Computed values

Compound & Space group & System & experimental value & Theory & Remark & Theoretical bandgap [eV] \\
\hline
Nb3S5Se & P3m1 & same cell size and shape as Re3S5Se & - & HSE06+D3(BJ) & - & 0.00 \\
CO2 & Pnma & - & - & B3LYP & - & 8.54 \\
FePt5 & P4/mmm & moments aligned in the same direction & - & AM05 & - & 0.00 \\
LaAu7O12 & Im-3 & - & - & mBEEF & - & 0.00 \\
Sn2SeTe & Cm & under uniaxial strain of +1% in the [100] direction & - & DFT-r2SCAN & - & 0.42 \\
BeTe & F-43m & under uniaxial strain of +2.4% in the [110] direction & unstrained BeTe (zinc blende, F-43m): band gap = 2.8 eV (300 K, indirect, optical reflection) & M08-SO & - & 4.13 \\
Ba2SrAl2SnO9 & P-3m1 & - & - & optB88-vdW & - & 0.00 \\
La4VP2Se & P2/m & - & - & DFT-HSE06 & not the ground state & 0.00 \\
InMnAu2 & Fm-3m & same cell size and shape as MgMnAu2 & - & DFT-r2SCAN & - & 0.00 \\
Ca3Hf2S7 & I4/mmm & - & - & r2SCANh & - & 1.12 \\
HfPbSi2O8 & P3 & - & - & HSE06@PBE & - & 3.57 \\
Mg2SnS2Te & P3m1 & - & - & rev-vdW-DF2 & - & 0.54 \\